First-principles data

At the ωB97M-V//ωB97X-D3(BJ) level, the gas-phase ion-pair formation e⁻ + MoCpCl(CO)3 → MoCpCl(CO)2⁻ + CO⁺ + e⁻ (remark: not checked against measurements) shows a thermochemical threshold energy at 0 K of 13.25 eV. At the r²SCAN+rVV10 level, the reaction NH2(surface) + 1/2 F2(g) → F(surface) + 1/2 N2(g) + H2(g) on β-Si3N4(0001) with 6.0 NH2 and 6.0 NH per nm², in which F has replaced 0.7 NH2 per nm² (1.50 nm² supercell) (remark: not checked against measurements) shows a mean reaction energy (from zero up to this coverage) of -2.86 eV. According to PBEsol on HSE06 geometries, a Sn-for-Si substitution neighboring a F-for-O substitution in quartz (SiO2) (space group P3221) (charge 0, spin 1/2, about C1 symmetry, nucleus: F with 1 Si at 1.58 Å, part of the defect, 2.9 Å from the atom with the most spin) (remark: in a test radical the isotropic part was over 25% off the all-electron value) has an isotropic ¹⁹F hyperfine coupling a of 8.65 MHz and an axial ¹⁹F hyperfine coupling b (A∥ = a + 2b) of 1.38 MHz. According to r²SCAN+rVV10, a surface Rh atom (bonded to H and 9 Rh, and to Si of the adsorbate; 0.1 Å above the adsorbate-free surface's top heavy atom; one of 3 alike) beside reacted SiH3(NMe2) (split into C2H6NSi (on Rh) and 3 × H (on Rh)) on adsorbate-free Rh(111) (adsorption density 1.01 nm⁻²) (remark: other products may be lower) has a bond length Rh-H of 1.79 Å, a shortest bond length Rh-Rh of 2.67 Å, a longest bond length Rh-Rh of 2.77 Å and a bond length Rh-Si (to the adsorbate) of 2.27 Å.